Computed values

a V_O carrying 2 extra H atoms near the interface of HfO2/SiO2 on a Si0.75Ge0.25(001) substrate strained to Si (in amorphous SiO2 on top of Si0.75Ge0.25(001), 2.8 Å away from their boundary, interface 1) was studied in DFT (r2SCAN) (remark: one site in one model; not checked against measurements), where its binding energy (positive if bound) relative to 2 free H atoms (charge 0 before and after) equals 7.01 eV, its binding energy (positive if bound) relative to 2 free H atoms (Fermi level at the VBM of Si0.75Ge0.25) equals 7.01 eV, its binding energy (positive if bound) relative to 2 free H atoms (Fermi level at mid-gap of Si0.75Ge0.25) equals 7.01 eV and its binding energy (positive if bound) relative to 2 free H atoms (Fermi level at the CBM of Si0.75Ge0.25) equals 7.01 eV.

a missing oxygen atom with 2 added hydrogen atoms near the GaN(0001)/Al2O3 interface (4.8 Å into amorphous Al2O3 from interface 1 (Ga face, (0001), of GaN)) was studied in hybrid DFT (HSE06) (remark: one site in one model; a lower state of another sort isn't counted; a lower structure may be missing; the passivant doesn't stay bonded at the defect; a nearby site is lower; not checked against measurements), where its binding energy (positive if bound) relative to 2 free H atoms (Fermi level at the VBM of GaN) equals 7.41 eV.

defect complex V_O + 2 H near the heterointerface of an amorphous HfO2 film on amorphous SiO2 (5.5 Å from interface 1 on the amorphous HfO2 side) was studied in DFT (r2SCAN) (remark: one site in one model; not checked against measurements), where its binding energy (positive if bound) relative to 2 free H atoms (charge +1 before and after) equals 4.58 eV, its binding energy (positive if bound) relative to 2 free H atoms (charge 0 before and after) equals 6.58 eV and its binding energy (positive if bound) relative to 2 free H atoms (Fermi level at the CBM of amorphous HfO2) equals 6.58 eV.